Computed values

Compound; Space group; Method; Result
ScBC2N2; R-3m; r2SCAN; "density 2.40 g/cm³; energy above competing phases 1005 meV/atom; cohesive energy 6.02 eV/atom; states at Fermi level 0.19 per eV per atom"
Rb3La2Ir2O12 (rubidium lanthanum iridium oxide); P-4m2; r2SCAN; "density 5.92 g/cm³; cohesive energy 4.78 eV/atom; states at Fermi level 0.57 per eV per atom"
intermetallic LiTiAl2; P4/mmm; r2SCAN; "density 2.92 g/cm³; energy above competing phases 55 meV/atom; cohesive energy 3.66 eV/atom; states at Fermi level 0.48 per eV per atom"
filled skutterudite Os4YP12; -; r2SCAN+rVV10; "density 7.74 g/cm³; energy above competing phases 44 meV/atom; cohesive energy 5.45 eV/atom; states at Fermi level 0.26 per eV per atom"